Q: What does HSE06 give for Nb4C3N [P4/mmm, #123] (using the Hf4C3N cell parameters)?
A: The DOS within ~0.2 eV of EF is 0.377 states/eV per atom.

Q: What does PBEsol give for WRu2VC4 [Pmm2, #25]?
A: The DOS within ~0.2 eV of EF is 0.220 states/eV per atom, the Voigt–Reuss–Hill shear modulus is 225.0 GPa, the VRH-averaged elastic modulus E is 561.4 GPa, the Poisson's ratio νH in the Hill approximation is 0.248, the isotropic aggregate VP is 7.968 km/s and the speed of sound (shear waves, polycrystal) is 4.614 km/s.